Crystal, Symmetry, System, Functional, Remark, Surface energy [J m⁻²], observed
cubic CoSe2, Pa-3, "(001) surface, 11.7 Å film", r²SCAN, doubtful: it includes the strain energy of another functional's geometry, 0.43, -
MnVO4, Pmn21, "(100) surface, 7.2 Å film", GGA-PBE, -, 0.73, -
IrNbSi(010) surface, "Pnma, No. 62", 7.6 Å thick film, PET-OMAD-S (machine-learned potential), -, 2.93, -
InZnScO₄(11-20) surface, "R3m, No. 160", 5.2 Å thick film, GGA-PBE, -, 1.04, -
WGeSi(100) surface, "I4mm, No. 107", 6.5 Å thick film, optB86b-vdW, doubtful: it includes the strain energy of another functional's geometry, 2.59, -
MgBaGe(100) surface, "P4/nmm, No. 129", 6.9 Å thick film, GGA-PBE, doubtful: it includes the strain energy of another functional's geometry, 0.76, -
LiF (lithium fluoride), -, "(001) surface, 4.0 Å thick film", GGA-PBEsol, -, 0.35, LiF (Fm-3m): surface energy = 0.34 J/m² (experimental)
TiHf₂N₃(10-10) surface, "P-3m1, No. 164", 5.4 Å thick film, PET-OMAD-S (machine-learned potential), -, 2.86, -
Sn₄PbTe₅(110) surface, "I4/mmm, No. 139", 12.9 Å thick film, GGA-PBE, -, 0.09, -
PdNiSi2, Pmn21, "(010) surface, 5.4 Å film", LDA, doubtful: it includes the strain energy of another functional's geometry, 2.08, -
B2 cobalt aluminide(110) surface, -, 6.0 Å thick film, r²SCAN, doubtful: it includes the strain energy of another functional's geometry, 2.50, -
CrTiP(10-10) surface, "P-62m, No. 189", 16.6 Å thick film, GGA-PBE, doubtful, 2.51, -
SrH₂ (strontium hydride), "Fm-3m, No. 225", "(111) surface, 10.2 Å thick film", GGA-PBE, -, 0.30, -
Pb₃Si₅(11-20) surface, "R3m, No. 160", 10.7 Å thick film, r2SCAN+rVV10, doubtful: it includes the strain energy of another functional's geometry, 0.86, -
rock-salt NaCl, Fm-3m, "(110) surface, 6.0 Å film", LDA, doubtful: it includes the strain energy of another functional's geometry, 0.44, NaCl (Fm-3m): surface energy = 0.3 J/m² (experimental)
MoN (molybdenum mononitride), "P6₃/mmc, No. 194", "(11-20) surface, 4.3 Å thick film", PET-OMat-S (machine-learned potential), -, 2.14, -
TiSi2-type titanium digermanide(100) surface, -, 6.2 Å thick film, LDA, -, 1.95, -
TiWNi4, C2/m, "(100) surface, 7.8 Å film", GGA-PBE, -, 2.48, -
B₆N₃AsP₂(10-10) surface, "P31m, No. 157", 13.0 Å thick film, LDA, -, -0.06, -
beta-brass (ZnCu), "Pm-3m, No. 221", "(110) surface, 12.3 Å thick film", MS2, doubtful: it includes the strain energy of another functional's geometry, 1.45, -
Al₃Cu₂(101) surface, "I4/mmm, No. 139", 5.4 Å thick film, EAM (force field), -, 1.37, -
NbTiSi₄(010) surface, "Amm2, No. 38", 7.0 Å thick film, GGA-PBE, doubtful: it includes the strain energy of another functional's geometry, 1.79, -
tetragonal hafnium dioxide(100) surface, -, 10.8 Å thick film, MACE-MPA-0 (machine-learned potential), "doubtful: the cells may differ in a second way, such as a distortion that only some of them made, so their differences needn't come from the stated change", 1.01, -
FeCo3, C2/c, "(001) surface, 8.1 Å film", MACE-MPA-0 (machine-learned potential), -, 2.11, -